At the Meep, on r2SCAN level, Ta$_4$AlSe$_8$ in F$\bar{4}$3m, no. 216 shows an image contrast of the mask's dense lines of 94.4 % and a reticle-induced offset in best focus between two pitches of 5.0 nm.

According to DFT (r2SCAN), BaLiO in P4/nmm, no. 129 has a formation enthalpy of -1.84 eV per atom.